Calculated properties

When YInOSe2 (P4/nmm) is calculated with HSE06, the me* is 0.21 m₀.
We ran r2SCAN+D4 on KNaCa2F2Br4 (Amm2) and found that its me* is 0.40 m₀.
We ran HLE16 on SnGeO3 (R3) and found that its me* is 0.95 m₀.
When Mg2Zn2SeTe3 (Cm) is calculated with r2SCAN+D3(BJ)-ATM, the me* is 0.18 m₀.
We ran LDA on HfSn2SiO8 (Cmm2) and found that its me* is 0.32 m₀.
When Zr2HgI2Br2 (C2/m) is calculated with HISS, the me* is 0.81 m₀.
When NaAcSbH (P-6m2) is calculated with WC, the me* is 0.26 m₀.
We ran GGA-PBEsol on Li4NI (R-3m) and found that its me* is 0.37 m₀.